| crystal | system | method | remark | ground-state Bader charge of Ti [e] | q_Bader(Ti) with the core hole (hole charge included) [e] |
|---|---|---|---|---|---|
| pristine anatase TiO2(101) | surface Ti atom (bonded to 5 O, and to Cl of the adsorbate; 0.7 Å below the adsorbate-free surface's top heavy atom; one of 2 alike) beside intact adsorbed AlCl3, coverage = 0.86/nm2 | r²SCAN on r²SCAN+rVV10 geometries | - | 2.28 | 2.07 |
| pristine C54 TiSi2(001) | surface Ti atom (bonded to 7 Si, and to 5 C of the adsorbate; 0.5 Å above the adsorbate-free surface's top heavy atom) beside reacted HfCp(NMe2)3 (split into C6H18HfN3 (on Si and Ti) and C5H5 (on Ti)), coverage = 0.64/nm2 | r²SCAN on r²SCAN+rVV10 geometries | the thin slab distorts; the surface is metastable, as it has a lower form; other products may be lower | 1.38 | 0.98 |